the aqueous oxidation of the Ge-H bond of GeH(GeH3)2-H (a cluster model of germanium) by Br2 (3 further explicit waters, etchant at 1 mol/L, one-step oxidation) was studied in ωB97M-V/SMD//B3LYP-D4 (remark: this method missed its lab check; no saddle was found, so a constrained structure stands in for it), where its Gibbs free energy of the transition state (Ge–Br and H–Br formation, Ge–H and Br–Br cleavage) relative to the separated reactants at 25 °C equals 30.9 kJ mol⁻¹. Within ωB97M-V/SMD//B3LYP-D4, the aqueous cleavage of the Sn-O bond of Sn(CH3)2(OH)-OSn(OH)2CH3 (a cluster model of a tin-oxo resist) by water (3 further explicit waters, in pure water, hydrolysis) (remark: this method missed its lab check; no saddle was found, so a constrained structure stands in for it; includes the metal's uptake of water; the metal may hold too few waters; forms with a further bridge, which can be much lower, were left out) is found to have a Gibbs free energy of activation for Sn–O bond cleavage at 25 °C relative to the separated reactants of 21.8 kJ mol⁻¹. hydrolytic Zr–N bond cleavage with H3O⁺ in acidic aqueous solution (oxidised zirconium nitride surface modelled as a Zr(OH)3-NH2 cluster) (3 further explicit waters, etchant at 1 mol/L, hydrolysis) was studied in PBE0-D3(BJ)/SMD//B3LYP-D4 (remark: this method missed its lab check; includes the metal's uptake of water; the metal may hold too few waters), where its Gibbs free energy of the TS relative to separated reactants, Zr-N cleavage with H transfer, at 25 °C equals -53.9 kJ mol⁻¹ and its Gibbs free energy of the product complex relative to the separated reactants at 25 °C equals -116.1 kJ mol⁻¹. Within LC-ωPBE-D3(BJ)/SMD//B3LYP-D4, hydrolysis of the Ta–O bond in the Ta2O5 cluster model TaO(OH)2-OTaO(OH)2 by H2O in aqueous solution (1 further explicit water, in pure water, hydrolysis) (remark: this method missed its lab check; in ωB97M-V/SMD it lies below a neighboring minimum, so is no barrier from that side; includes the metal's uptake of water; the metal may hold too few waters; forms with a further bridge, which can be much lower, were left out) is found to have a Gibbs free energy of activation for Ta–O bond cleavage at 25 °C relative to the separated reactants of 12.7 kJ mol⁻¹. Ga–O bond cleavage in the Ga silicate cluster model [Ga(OH)3-OSi(OH)3]⁻ by OH⁻ in aqueous solution (3 further explicit waters, etchant at 1 mol/L, hydrolysis) was studied in LC-ωPBE-D3(BJ)/SMD//B3LYP-D4 (remark: this method missed its lab check; continuum solvation is poor at so high a charge; includes the metal's uptake of water; the metal may hold too few waters; forms with a further bridge, which can be much lower, were left out), where its Gibbs free energy of activation for Ga–O bond cleavage at 25 °C relative to the separated reactants equals 33.4 kJ mol⁻¹. the aqueous cleavage of the Sn-O bond of Sn(OH)-OSnOH (a cluster model of SnO) by OH⁻ (3 further explicit waters, etchant at 1 mol/L, hydrolysis) was studied in PBE0-D3(BJ)/SMD//B3LYP-D4 (remark: this method missed its lab check; no saddle was found, so a constrained structure stands in for it; includes the metal's uptake of water; the metal may hold too few waters; forms with a further bridge, which can be much lower, were left out), where its Gibbs free energy of activation for Sn–O bond cleavage at 25 °C relative to the separated reactants equals -62.7 kJ mol⁻¹. the Si(SiH3)3-H + CH3COOOH reaction (Si-H oxidation in water, cluster model of Si) (3 further explicit waters, etchant at 1 mol/L, one-step oxidation) was studied in ωB97M-V/SMD//B3LYP-D4 (remark: this method missed its lab check), where its activation Gibbs energy ΔG‡ with respect to separated reactants, Si–O and H–O bonds forming, Si–H and O–O bonds breaking, H transfer, 25 °C equals 143.7 kJ mol⁻¹. H2O2/NH3 oxidation of the Ge-H bond in the germanium cluster model Ge(GeH3)3-H, in water (3 further explicit waters, etchant at 1 mol/L, its parts already together, one-step oxidation) was studied in ωB97M-V/SMD//B3LYP-D4 (remark: this method missed its lab check; probably too high, as this functional overestimates saddles with a long O-O bond), where its activation Gibbs energy ΔG‡ with respect to separated reactants, Ge–O and H–O bonds forming, Ge–H and O–O bonds breaking, H transfer, 25 °C equals 146.7 kJ mol⁻¹. Within LC-ωPBE-D3(BJ)/SMD//B3LYP-D4, OH⁻ attack on a TiF3-OTi(OH)3 cluster representing TiO2 with Ti–O bond rupture in aqueous medium (3 further explicit waters, etchant at 1 mol/L, hydrolysis) (remark: this method missed its lab check; no saddle was found, so a constrained structure stands in for it; includes the metal's uptake of water; the metal may hold too few waters; forms with a further bridge, which can be much lower, were left out) is found to have a Gibbs free energy of activation for Ti–O bond cleavage at 25 °C relative to the separated reactants of -52.8 kJ mol⁻¹.